Simulation summary

r2SCAN with half a core hole gives an O atom (neighbours Ga at 1.82 Å (which has 4 O), Ga at 1.84 Å (4 O), Zn at 1.97 Å (3 O); 2.66 Å from the defect) at an O vacancy (charge 0; the missing O was bonded to 2 Ga and 2 Zn; nearest metals Ga at 1.2 Å, Zn at 1.8 Å, Zn at 1.9 Å, Ga at 2.6 Å and Ga at 2.9 Å) in low-density non-crystalline InGaZnO4 (mass density 5.53 g/cm³) (1 eV broadening, energy scale calibrated to ZnO's measured peak) (remark: such values missed their lab check; a learned potential made the glass) an onset of the O K-edge absorption (where the cross-section reaches 0.25 Mb) of 532.71 eV, a centroid of the O K-edge absorption (over 528 to 548 eV) of 539.20 eV, a peak energy of the O K-edge absorption (1st of 2 peaks) of 534.5 eV and a peak energy of the O K-edge absorption (2nd of 2 peaks) of 537.5 eV. LAK with a full core hole on r2SCAN geometries predicts that the O atom (of those within 4 Å) whose 1s level changes most at an O vacancy (charge +2) in a-Ga-Zn-O (cation ratio Ga:Zn = 1:5) (remark: such values missed their lab check; a learned potential made the glass; some sites include a lasting rearrangement of the glass) has an onset of the O K-edge absorption (where the cross-section reaches 0.25 Mb, with 1 eV broadening, calibrated to ZnO's measured peak, mean over the 3 sites where it's bonded to 3 Zn) of 531.11 eV, an onset of the O K-edge absorption (where the cross-section reaches 0.25 Mb, with 1 eV broadening, calibrated to ZnO's measured peak, mean over the 7 sites where it's bonded to 4 Zn) of 531.78 eV, a centroid of the O K-edge absorption (over 528 to 548 eV, with 1 eV broadening, calibrated to ZnO's measured peak, mean over 29 sites) of 538.59 eV, a centroid of the O K-edge absorption (over 528 to 548 eV, with 1 eV broadening, calibrated to ZnO's measured peak, lowest of 29 sites) of 538.25 eV, a centroid of the O K-edge absorption (over 528 to 548 eV, with 1 eV broadening, calibrated to ZnO's measured peak, highest of 29 sites) of 538.99 eV and a scatter (1σ) of the centroid of the O K-edge absorption (over 29 sites) of 0.18 eV. r2SCAN with a full core hole gives a random O atom in amorphous phase of In-Ga-Zn-O with 4:1:1 cation stoichiometry (defect-free) (remark: such values missed their lab check; a learned potential made the glass) an onset of the O K-edge absorption (where the cross-section reaches 0.25 Mb, with 1 eV broadening, calibrated to ZnO's measured peak, mean over 56 sites) of 531.82 eV, an onset of the O K-edge absorption (where the cross-section reaches 0.25 Mb, with 1 eV broadening, calibrated to ZnO's measured peak, lowest of 56 sites) of 530.90 eV, an onset of the O K-edge absorption (where the cross-section reaches 0.25 Mb, with 1 eV broadening, calibrated to ZnO's measured peak, highest of 56 sites) of 532.75 eV, a scatter (1σ) of the onset of the O K-edge absorption (over 56 sites) of 0.43 eV and an onset of the O K-edge absorption (where the cross-section reaches 0.25 Mb, with 1 eV broadening, calibrated to ZnO's measured peak, mean over the 9 sites where it's bonded to 2 In and 1 Ga) of 531.90 eV. LAK with a full core hole on r2SCAN geometries gives an O atom (neighbours Zn at 1.87 Å (which has 4 O), Zn at 1.97 Å (4 O), Zn at 2.03 Å (4 O), In at 2.23 Å (5 O); 3.72 Å from the defect) at an O vacancy (charge +2; the missing O was bonded to 1 In and 3 Zn; nearest metals Zn at 2.0 Å, Zn at 2.0 Å, In at 2.4 Å, Zn at 2.5 Å and Zn at 2.9 Å) in amorphous In-Ga-Zn oxide (In:Ga:Zn = 1:3:6) (1 eV broadening, energy scale calibrated to ZnO's measured peak) (remark: such values missed their lab check; a learned potential made the glass) an onset of the O K-edge absorption (where the cross-section reaches 0.25 Mb) of 531.72 eV, a centroid of the O K-edge absorption (over 528 to 548 eV) of 538.61 eV, a peak energy of the O K-edge absorption (1st of 4 peaks) of 533.8 eV, a peak energy of the O K-edge absorption (2nd of 4 peaks) of 535.8 eV, a peak energy of the O K-edge absorption (3rd of 4 peaks) of 537.7 eV and a peak energy of the O K-edge absorption (4th of 4 peaks) of 543.1 eV. r2SCAN with a full core hole predicts that an O atom (neighbours Zn at 1.99 Å (which has 4 O), In at 2.12 Å (5 O), In at 2.21 Å (5 O), In at 2.25 Å (6 O)) in amorphous phase of In-Ga-Zn-O with 2:2:1 cation stoichiometry (defect-free, quenched sample 5, 1 eV broadening, energy scale calibrated to ZnO's measured peak) (remark: such values missed their lab check; a learned potential made the glass) has an onset of the O K-edge absorption (where the cross-section reaches 0.25 Mb) of 531.94 eV, a centroid of the O K-edge absorption (over 528 to 548 eV) of 538.06 eV, a peak energy of the O K-edge absorption (1st of 3 peaks) of 533.7 eV, a peak energy of the O K-edge absorption (2nd of 3 peaks) of 536.8 eV and a peak energy of the O K-edge absorption (3rd of 3 peaks) of 540.1 eV. r2SCAN with half a core hole gives an O atom (neighbours In at 2.09 Å (which has 6 O), In at 2.12 Å (6 O), In at 2.12 Å (6 O)) in a-In-Zn-O (cation ratio In:Zn = 2:1) (defect-free, quenched sample 7, 1 eV broadening, energy scale calibrated to ZnO's measured peak) (remark: such values missed their lab check; a learned potential made the glass) an onset of the O K-edge absorption (where the cross-section reaches 0.25 Mb) of 531.33 eV, a centroid of the O K-edge absorption (over 528 to 548 eV) of 538.23 eV, a peak energy of the O K-edge absorption (1st of 2 peaks) of 533.1 eV and a peak energy of the O K-edge absorption (2nd of 2 peaks) of 538.6 eV. r2SCAN with half a core hole predicts that an O atom (neighbours Ga at 1.87 Å (which has 4 O), In at 2.08 Å (5 O), In at 2.19 Å (6 O); 3.76 Å from the defect) at an O vacancy (charge 0; the missing O was bonded to 2 In, 1 Ga and 1 Zn; nearest metals Zn at 1.5 Å, Ga at 1.6 Å, In at 2.7 Å, In at 2.7 Å and Zn at 3.2 Å) in amorphous phase of In-Ga-Zn-O with 2:1:2 cation stoichiometry (1 eV broadening, energy scale calibrated to ZnO's measured peak) (remark: such values missed their lab check; a learned potential made the glass) has an onset of the O K-edge absorption (where the cross-section reaches 0.25 Mb) of 531.64 eV, a centroid of the O K-edge absorption (over 528 to 548 eV) of 538.51 eV, a peak energy of the O K-edge absorption (1st of 3 peaks) of 533.5 eV, a peak energy of the O K-edge absorption (2nd of 3 peaks) of 537.8 eV and a peak energy of the O K-edge absorption (3rd of 3 peaks) of 546.3 eV. r2SCAN with a full core hole gives an O atom (neighbours Ga at 1.91 Å (which has 4 O), Zn at 2.02 Å (4 O), In at 2.16 Å (6 O), In at 2.37 Å (6 O)) in amorphous phase of In-Ga-Zn-O with 3:2:1 cation stoichiometry (defect-free, quenched sample 7, 1 eV broadening, energy scale calibrated to ZnO's measured peak) (remark: such values missed their lab check; a learned potential made the glass) an onset of the O K-edge absorption (where the cross-section reaches 0.25 Mb) of 532.05 eV, a centroid of the O K-edge absorption (over 528 to 548 eV) of 538.45 eV, a peak energy of the O K-edge absorption (1st of 2 peaks) of 533.8 eV and a peak energy of the O K-edge absorption (2nd of 2 peaks) of 536.7 eV. LAK with a full core hole on r2SCAN geometries predicts that the mean spectrum of 64 random O atoms in amorphous In-Ga oxide (In:Ga = 1:2) (defect-free, 1 eV broadening, energy scale calibrated to ZnO's measured peak) (remark: such values missed their lab check; a learned potential made the glass) has an onset of the O K-edge absorption (where the cross-section reaches 0.25 Mb) of 532.20 eV, a centroid of the O K-edge absorption (over 528 to 548 eV) of 538.65 eV and a peak energy of the O K-edge absorption (the only peak) of 534.3 eV. LAK with a full core hole on r2SCAN geometries predicts that an O atom (of a hydroxyl; neighbours Ga at 1.85 Å (which has 4 O), Ga at 2.09 Å (5 O); H at 0.987 Å; 0.99 Å from the defect) at interstitial H (charge +1; as a hydroxyl; nearest metals Ga at 2.3 Å, Ga at 2.4 Å, Ga at 2.6 Å, Zn at 2.6 Å and Zn at 3.0 Å) in amorphous Ga-Zn oxide (Ga:Zn = 2:1) (1 eV broadening, energy scale calibrated to ZnO's measured peak) (remark: such values missed their lab check; a learned potential made the glass) has an onset of the O K-edge absorption (where the cross-section reaches 0.25 Mb) of 533.43 eV, a centroid of the O K-edge absorption (over 528 to 548 eV) of 539.75 eV, a peak energy of the O K-edge absorption (1st of 3 peaks) of 534.9 eV, a peak energy of the O K-edge absorption (2nd of 3 peaks) of 537.9 eV and a peak energy of the O K-edge absorption (3rd of 3 peaks) of 541.1 eV. r2SCAN with half a core hole gives an O atom (neighbours Ga at 1.92 Å (which has 5 O), In at 2.12 Å (6 O), In at 2.17 Å (5 O)) in a-In-Ga-O (cation ratio In:Ga = 2:1) (defect-free, quenched sample 7, 1 eV broadening, energy scale calibrated to ZnO's measured peak) (remark: such values missed their lab check; a learned potential made the glass) an onset of the O K-edge absorption (where the cross-section reaches 0.25 Mb) of 531.21 eV, a centroid of the O K-edge absorption (over 528 to 548 eV) of 538.79 eV, a peak energy of the O K-edge absorption (1st of 4 peaks) of 533.5 eV, a peak energy of the O K-edge absorption (2nd of 4 peaks) of 537.2 eV, a peak energy of the O K-edge absorption (3rd of 4 peaks) of 540.9 eV and a peak energy of the O K-edge absorption (4th of 4 peaks) of 546.4 eV. r2SCAN with a full core hole predicts that an O atom (neighbours Zn at 1.93 Å (which has 4 O), In at 2.15 Å (6 O), In at 2.17 Å (5 O), In at 2.22 Å (5 O)) in amorphous phase of In-Ga-Zn-O with 5:1:3 cation stoichiometry (defect-free, quenched sample 2, 1 eV broadening, energy scale calibrated to ZnO's measured peak) (remark: such values missed their lab check; a learned potential made the glass) has an onset of the O K-edge absorption (where the cross-section reaches 0.25 Mb) of 531.69 eV, a centroid of the O K-edge absorption (over 528 to 548 eV) of 538.39 eV, a peak energy of the O K-edge absorption (1st of 4 peaks) of 533.2 eV, a peak energy of the O K-edge absorption (2nd of 4 peaks) of 535.0 eV, a peak energy of the O K-edge absorption (3rd of 4 peaks) of 537.5 eV and a peak energy of the O K-edge absorption (4th of 4 peaks) of 539.9 eV. LAK with a full core hole on r2SCAN geometries predicts that an O atom (of a hydroxyl; neighbours Ga at 1.83 Å (which has 4 O), Ga at 2.06 Å (5 O); H at 0.973 Å; 0.97 Å from the defect) at interstitial H (charge +1; as a hydroxyl; nearest metals Ga at 2.4 Å, Zn at 2.6 Å, Ga at 2.6 Å, Zn at 3.1 Å and Ga at 3.1 Å) in a-Ga-Zn-O (cation ratio Ga:Zn = 5:1) (1 eV broadening, energy scale calibrated to ZnO's measured peak) (remark: such values missed their lab check; a learned potential made the glass; includes a lasting rearrangement of the glass) has an onset of the O K-edge absorption (where the cross-section reaches 0.25 Mb) of 533.92 eV, a centroid of the O K-edge absorption (over 528 to 548 eV) of 539.76 eV, a peak energy of the O K-edge absorption (1st of 3 peaks) of 536.6 eV, a peak energy of the O K-edge absorption (2nd of 3 peaks) of 539.8 eV and a peak energy of the O K-edge absorption (3rd of 3 peaks) of 542.2 eV. LAK with a full core hole on r2SCAN geometries gives an O atom (neighbours In at 2.09 Å (which has 5 O), In at 2.11 Å (5 O), In at 2.35 Å (6 O), In at 2.39 Å (6 O)) in amorphous In-Zn oxide (In:Zn = 5:1) (defect-free, quenched sample 2, 1 eV broadening, energy scale calibrated to ZnO's measured peak) (remark: such values missed their lab check; a learned potential made the glass) an onset of the O K-edge absorption (where the cross-section reaches 0.25 Mb) of 531.72 eV, a centroid of the O K-edge absorption (over 528 to 548 eV) of 537.98 eV, a peak energy of the O K-edge absorption (1st of 2 peaks) of 533.4 eV and a peak energy of the O K-edge absorption (2nd of 2 peaks) of 536.3 eV. r2SCAN with half a core hole gives an O atom (neighbours Zn at 1.89 Å (which has 4 O), Zn at 1.92 Å (4 O), Zn at 2.00 Å (4 O), Zn at 2.13 Å (3 O); 3.31 Å from the defect) at an O vacancy (charge 0; the missing O was bonded to 1 Ga and 2 Zn; nearest metals Zn at 1.6 Å, Zn at 1.6 Å, Ga at 1.6 Å, Zn at 3.3 Å and Zn at 3.4 Å) in amorphous Ga-Zn oxide (Ga:Zn = 1:2) (1 eV broadening, energy scale calibrated to ZnO's measured peak) (remark: such values missed their lab check; a learned potential made the glass) an onset of the O K-edge absorption (where the cross-section reaches 0.25 Mb) of 531.70 eV, a centroid of the O K-edge absorption (over 528 to 548 eV) of 538.96 eV, a peak energy of the O K-edge absorption (1st of 3 peaks) of 535.6 eV, a peak energy of the O K-edge absorption (2nd of 3 peaks) of 540.2 eV and a peak energy of the O K-edge absorption (3rd of 3 peaks) of 545.9 eV. LAK with a full core hole on r2SCAN geometries predicts that the O atom (of those within 4 Å) whose 1s level changes most at an O vacancy (charge 0) in amorphous phase of In-Ga-Zn-O with 3:1:1 cation stoichiometry (remark: such values missed their lab check; a learned potential made the glass; some sites may ionize in a larger cell; some sites aren't minima in HSE06; some sites include a lasting rearrangement of the glass) has an onset of the O K-edge absorption (where the cross-section reaches 0.25 Mb, with 1 eV broadening, calibrated to ZnO's measured peak, mean over 31 sites) of 531.49 eV, an onset of the O K-edge absorption (where the cross-section reaches 0.25 Mb, with 1 eV broadening, calibrated to ZnO's measured peak, lowest of 31 sites) of 529.68 eV, an onset of the O K-edge absorption (where the cross-section reaches 0.25 Mb, with 1 eV broadening, calibrated to ZnO's measured peak, highest of 31 sites) of 532.51 eV, a scatter (1σ) of the onset of the O K-edge absorption (over 31 sites) of 0.67 eV, an onset of the O K-edge absorption (where the cross-section reaches 0.25 Mb, with 1 eV broadening, calibrated to ZnO's measured peak, mean over the 3 sites where it's bonded to 2 In and 1 Ga) of 531.49 eV and an onset of the O K-edge absorption (where the cross-section reaches 0.25 Mb, with 1 eV broadening, calibrated to ZnO's measured peak, mean over the 3 sites where it's bonded to 2 In, 1 Ga and 1 Zn) of 531.83 eV. r2SCAN with half a core hole predicts that an O atom (neighbours Zn at 1.88 Å (which has 4 O), Zn at 1.98 Å (4 O), Zn at 2.12 Å (4 O), In at 2.30 Å (6 O)) in a-In-Zn-O (cation ratio In:Zn = 1:5) (defect-free, quenched sample 3, 1 eV broadening, energy scale calibrated to ZnO's measured peak) (remark: such values missed their lab check; a learned potential made the glass) has an onset of the O K-edge absorption (where the cross-section reaches 0.25 Mb) of 531.26 eV, a centroid of the O K-edge absorption (over 528 to 548 eV) of 538.73 eV, a peak energy of the O K-edge absorption (1st of 4 peaks) of 534.0 eV, a peak energy of the O K-edge absorption (2nd of 4 peaks) of 536.6 eV, a peak energy of the O K-edge absorption (3rd of 4 peaks) of 540.6 eV and a peak energy of the O K-edge absorption (4th of 4 peaks) of 543.1 eV.